According to HSE06+D3(BJ), InSiTe3 in R-3, no. 148 has a VRH shear modulus G of 20.31 GPa, a polycrystalline Young's modulus (Hill) of 50.97 GPa, an elastic stiffness constant C11 of 89.36 GPa, an elastic stiffness constant C12 of 27.88 GPa, an elastic stiffness constant C13 of 14.47 GPa and an elastic stiffness constant C33 of 43.22 GPa.
At the Stillinger-Weber (force field) level, HgZn3S3Se in P3m1, no. 156 shows a VRH shear modulus G of 29.58 GPa, a polycrystalline Young's modulus (Hill) of 79.18 GPa, an elastic stiffness constant C11 of 120.7 GPa, an elastic stiffness constant C12 of 61.26 GPa, an elastic stiffness constant C13 of 59.36 GPa and an elastic stiffness constant C33 of 134.4 GPa.
At the DFT (PBEsol) level, MgZnC4N4S4 in I-4, no. 82 shows a VRH shear modulus G of 2.20 GPa, a polycrystalline Young's modulus (Hill) of 5.53 GPa, an elastic stiffness constant C11 of 15.71 GPa, an elastic stiffness constant C12 of 3.00 GPa and an elastic stiffness constant C13 of 2.08 GPa.
According to DFT (PBEsol), Al3GaTiO8 in Cm has a VRH shear modulus G of 88.52 GPa, a polycrystalline Young's modulus (Hill) of 227.0 GPa, a Γ-point frequency of the computational cell's topmost phonon branch of 858.4 1/cm, an alloy formation enthalpy from the C2/m parent compounds Ga4TiO8 and Al4TiO8 of 8.591 meV per atom, an isotropic Poisson ratio (VRH) of 0.282 and a polycrystalline P-wave velocity of 8.571 km s⁻¹.
According to PET-OMAD-S (machine-learned potential), platinum monoboride in P-3m1, no. 164 has a VRH shear modulus G of 62.20 GPa, a polycrystalline Young's modulus (Hill) of 168.9 GPa, an elastic stiffness constant C11 of 245.4 GPa, an elastic stiffness constant C12 of 146.4 GPa, an elastic stiffness constant C13 of 166.5 GPa and an elastic stiffness constant C33 of 389.8 GPa.
At the DFT (PBEsol) level, BiSbNb2O8 in P-1, no. 2 shows a VRH shear modulus G of 45.68 GPa, a polycrystalline Young's modulus (Hill) of 113.8 GPa, a Γ-point frequency of the computational cell's topmost phonon branch of 871.5 1/cm, an alloy formation enthalpy from the P-1 parent compounds BiNbO4 and SbNbO4 of -4.855 meV per atom, an isotropic Poisson ratio (VRH) of 0.245 and a polycrystalline P-wave velocity of 4.528 km s⁻¹.
At the DFT (PBEsol) level, CuAu-ordered Al0.5Ga0.5N shows a VRH shear modulus G of 112.1 GPa, a polycrystalline Young's modulus (Hill) of 282.3 GPa, a Γ-point frequency of the computational cell's topmost phonon branch of 700.6 1/cm, an alloy formation enthalpy from the F-43m parent compounds GaN and AlN of 1.487 meV per atom, an isotropic Poisson ratio (VRH) of 0.259 and a polycrystalline P-wave velocity of 8.526 km s⁻¹.
According to Stillinger-Weber (force field), ordered Hg0.2Zn0.8Te in P3m1, no. 156 has a VRH shear modulus G of 18.73 GPa, a polycrystalline Young's modulus (Hill) of 49.92 GPa, an elastic stiffness constant C11 of 78.41 GPa, an elastic stiffness constant C12 of 38.25 GPa, an elastic stiffness constant C13 of 34.44 GPa and an elastic stiffness constant C33 of 76.09 GPa.
According to PET-MAD-S 1.6 (machine-learned potential), ScTi5 in P-62m, no. 189 has a VRH shear modulus G of 24.01 GPa, a polycrystalline Young's modulus (Hill) of 66.24 GPa, an elastic stiffness constant C11 of 120.1 GPa, an elastic stiffness constant C12 of 89.92 GPa, an elastic stiffness constant C13 of 60.00 GPa and an elastic stiffness constant C33 of 163.6 GPa.
At the PET-MAD-S 1.6 (machine-learned potential) level, TaPt2 in Immm shows a VRH shear modulus G of 104.8 GPa, a polycrystalline Young's modulus (Hill) of 271.1 GPa, an isotropic Poisson ratio (VRH) of 0.294, a polycrystalline P-wave velocity of 4.239 km s⁻¹, a speed of sound (shear waves, polycrystal) of 2.290 km s⁻¹ and an elastic Debye temperature θD of 303.1 K.
According to PET-OMat-S (machine-learned potential), ZrZnGa in F-43m, no. 216 has a VRH shear modulus G of 40.48 GPa, a polycrystalline Young's modulus (Hill) of 107.2 GPa, an elastic stiffness constant C11 of 151.5 GPa, an elastic stiffness constant C12 of 76.47 GPa, an elastic stiffness constant C44 of 42.59 GPa and an isotropic Poisson ratio (VRH) of 0.324.
At the SevenNet-0 (machine-learned potential) level, Zn2InGa3O8 in R-3m, no. 166 shows a VRH shear modulus G of 59.68 GPa, a polycrystalline Young's modulus (Hill) of 159.1 GPa, an elastic stiffness constant C11 of 247.1 GPa, an elastic stiffness constant C12 of 118.2 GPa, an elastic stiffness constant C13 of 105.3 GPa and an elastic stiffness constant C33 of 279.3 GPa.
According to PET-OMat-S (machine-learned potential), Mg2CdHgSe4 in I-42m has a VRH shear modulus G of 15.34 GPa, a polycrystalline Young's modulus (Hill) of 41.21 GPa, an elastic stiffness constant C11 of 57.21 GPa, an elastic stiffness constant C12 of 37.90 GPa, an elastic stiffness constant C13 of 37.89 GPa and an elastic stiffness constant C33 of 53.37 GPa.
According to PET-MAD-S 1.6 (machine-learned potential), Ga3AlBP5 in Imm2, no. 44 has a VRH shear modulus G of 61.53 GPa, a polycrystalline Young's modulus (Hill) of 150.9 GPa, an isotropic Poisson ratio (VRH) of 0.226, a Vickers hardness HV from an empirical formula of 9.291 GPa, a polycrystalline P-wave velocity of 6.925 km s⁻¹ and a speed of sound (shear waves, polycrystal) of 4.121 km s⁻¹.
According to DFT (PBEsol), Mg2NiO3 in Immm, no. 71 has a VRH shear modulus G of 112.0 GPa, a polycrystalline Young's modulus (Hill) of 277.1 GPa, a largest local magnetic moment (spin contribution) of 1.450 Bohr magnetons, an isotropic Poisson ratio (VRH) of 0.237, a polycrystalline P-wave velocity of 8.314 km s⁻¹ and a speed of sound (shear waves, polycrystal) of 4.878 km s⁻¹.
At the PET-OMAD-S (machine-learned potential) level, MoAlSb in I4mm shows a VRH shear modulus G of 115.4 GPa, a polycrystalline Young's modulus (Hill) of 275.3 GPa, an elastic stiffness constant C11 of 263.1 GPa, an elastic stiffness constant C12 of 95.23 GPa, an elastic stiffness constant C13 of 78.21 GPa and an elastic stiffness constant C33 of 314.9 GPa.
At the r2SCAN meta-GGA level, BaSrGe in F-43m, no. 216 shows a VRH shear modulus G of 13.76 GPa, a polycrystalline Young's modulus (Hill) of 35.09 GPa, an elastic stiffness constant C11 of 56.72 GPa, an elastic stiffness constant C12 of 10.60 GPa and an elastic stiffness constant C44 of 9.61 GPa.
At the PET-MAD-S 1.6 (machine-learned potential) level, LaAg4In2 in I4/mmm shows a VRH shear modulus G of 26.53 GPa, a polycrystalline Young's modulus (Hill) of 70.63 GPa, an elastic stiffness constant C11 of 123.9 GPa, an elastic stiffness constant C12 of 52.65 GPa, an elastic stiffness constant C13 of 37.42 GPa and an elastic stiffness constant C33 of 124.9 GPa.
At the DFT (PBEsol) level, InGaPSb in P2221, no. 17 shows a VRH shear modulus G of 29.97 GPa, a polycrystalline Young's modulus (Hill) of 76.62 GPa, an isotropic Poisson ratio (VRH) of 0.278, a Vickers hardness HV from an empirical formula of 4.526 GPa, a polycrystalline P-wave velocity of 4.323 km s⁻¹ and a speed of sound (shear waves, polycrystal) of 2.397 km s⁻¹.
According to PET-OMat-S+D3(BJ) (machine-learned potential), B5PAs3Sb in R3m, no. 160 has a VRH shear modulus G of 114.3 GPa, a polycrystalline Young's modulus (Hill) of 265.3 GPa, an elastic stiffness constant C11 of 289.6 GPa, an elastic stiffness constant C12 of 54.39 GPa, an elastic stiffness constant C13 of 41.54 GPa and an elastic stiffness constant C33 of 319.2 GPa.
At the SevenNet-0 (machine-learned potential) level, ZrZn5Ga in P4/mmm, no. 123 (remark: doubtful: it relaxed to a cell whose proportions differ from the given one's by over 8%) shows a VRH shear modulus G of 15.29 GPa, a polycrystalline Young's modulus (Hill) of 43.09 GPa, an elastic stiffness constant C11 of 95.35 GPa, an elastic stiffness constant C12 of 87.97 GPa, an elastic stiffness constant C13 of 63.99 GPa and an elastic stiffness constant C33 of 95.76 GPa.
According to PET-OMAD-S (machine-learned potential), Li2PdSb in F-43m, no. 216 has a VRH shear modulus G of 26.95 GPa, a polycrystalline Young's modulus (Hill) of 71.75 GPa, an elastic stiffness constant C11 of 81.14 GPa, an elastic stiffness constant C12 of 65.70 GPa, an elastic stiffness constant C44 of 57.89 GPa and an isotropic Poisson ratio (VRH) of 0.331.
At the PET-MAD-S 1.6 (machine-learned potential) level, Rb2AgIrCl6 in I4/m, no. 87 shows a VRH shear modulus G of 6.76 GPa, a polycrystalline Young's modulus (Hill) of 19.01 GPa, an elastic stiffness constant C11 of 48.54 GPa, an elastic stiffness constant C12 of 22.38 GPa, an elastic stiffness constant C13 of 30.68 GPa and an elastic stiffness constant C33 of 41.93 GPa.
According to PET-OMAD-S (machine-learned potential), InB3P2As2 in Cm, no. 8 has a VRH shear modulus G of 73.63 GPa, a polycrystalline Young's modulus (Hill) of 181.2 GPa, an isotropic Poisson ratio (VRH) of 0.231, a Vickers hardness HV from an empirical formula of 11.12 GPa, a polycrystalline P-wave velocity of 6.610 km s⁻¹ and a speed of sound (shear waves, polycrystal) of 3.912 km s⁻¹.